formula  symmetry  system  method  remark  energy of substitution [eV]
indium monobismuthide  P4/nmm  Hf_In, on 1 of 16 sublattice sites  optB88-vdW  doubtful: it includes the strain energy of another functional's geometry  0.6